Calculations on HfPt2 (Cmcm) with MS-B86bl yield a V/N of 16.7 Å^3/atom.